First-principles data

Formula, Space group, Case, Method, Remark, Result
Cd5Se3Te2, #160, +1.5% [0001] uniaxial strain, DFT-r2SCAN, -, lowest optical phonon at the zone centre (negative if imaginary) 21.48 cm⁻¹
YInGa2N4, #156, -, PET-OMat-S (machine-learned potential), -, lowest optical phonon at the zone centre (negative if imaginary) 61.16 cm⁻¹; mean lattice thermal conductivity at 300 K 23.06 W/(m K); lattice thermal conductivity across the c axis at 300 K 27.92 W/(m K); lattice thermal conductivity along the c axis at 300 K 13.34 W/(m K); mean lattice thermal conductivity at 300 K with a single isotope of each element 23.52 W/(m K)
CaMgVI6, #149, -, HSE06+D3, -, lowest optical phonon at the zone centre (negative if imaginary) 45.51 cm⁻¹
MoNi3, R-3m, -, DFT-HSE06, doubtful: the cell isn't fully relaxed, lowest optical phonon at the zone centre (negative if imaginary) -62.73 cm⁻¹
WMnRuAl, F-43m, -, MACE-MPA-0 (machine-learned potential), -, lowest optical phonon at the zone centre (negative if imaginary) 147.2 cm⁻¹
CaSnSeO6, #149, -, SevenNet-l3i5 (machine-learned potential), -, lowest optical phonon at the zone centre (negative if imaginary) 121.5 cm⁻¹
GaAl2N2P, #8, -, PET-OMat-S (machine-learned potential), -, lowest optical phonon at the zone centre (negative if imaginary) 162.3 cm⁻¹
AsS2, #12, in the unit cell of SbS2, PBEsol+D3(BJ), -, lowest optical phonon at the zone centre (negative if imaginary) -110.8 cm⁻¹
Yb2BiTe, #166, -, DFT-PBEsol, -, lowest optical phonon at the zone centre (negative if imaginary) 77.17 cm⁻¹
LaRh2Si2N, #139, -, MACE-MPA-0 (machine-learned potential), -, lowest optical phonon at the zone centre (negative if imaginary) 80.02 cm⁻¹
Rb2LiOCl, P4/mmm, -, DFT-PBEsol, -, lowest optical phonon at the zone centre (negative if imaginary) 41.84 cm⁻¹; mean electronic relative permittivity 2.928; mean lattice thermal conductivity at 300 K 3.812 W/(m K); lattice thermal conductivity across the c axis at 300 K 1.303 W/(m K); lattice thermal conductivity along the c axis at 300 K 8.830 W/(m K); mean lattice thermal conductivity at 300 K with a single isotope of each element 3.984 W/(m K)
CaAgIn, #139, -, DFT-PBEsol, -, lowest optical phonon at the zone centre (negative if imaginary) 53.37 cm⁻¹; resistivity from phonons at 300 K (in the basal plane) 11.18 μΩ cm; resistivity from phonons at 300 K (along c) 83.94 μΩ cm; electron-phonon coupling constant λ 0.333; electrons' mean free path at 300 K 13.36 nm
MgNbVO2F8, #8, +2.4% [100] uniaxial strain, r²SCAN+D3(BJ), -, lowest optical phonon at the zone centre (negative if imaginary) 44.58 cm⁻¹
VPd, #51, -, HSE12, -, lowest optical phonon at the zone centre (negative if imaginary) -345.8 cm⁻¹
LiZnGe, #216, -, vdW-DF3-opt1, -, lowest optical phonon at the zone centre (negative if imaginary) 102.2 cm⁻¹
CaYCdAg, F-43m, -, DFT-PBEsol, -, lowest optical phonon at the zone centre (negative if imaginary) 64.83 cm⁻¹; electron-phonon coupling constant λ 0.343; electrons' mean free path at 300 K 6.630 nm